We ran a learned potential, quasi-harmonic to first order, on a structure that the potential relaxed and DFT didn't on BeSiN2 [Pmc21] and found that its linear thermal expansion coefficient α_c at room temperature calculated with a machine learning interatomic potential is 3.0 ppm/°C.

When Ga2Mo3O12 [I-42d] is calculated with r²SCAN+U, the magnetic moment per atom is 0.00 μB per atom.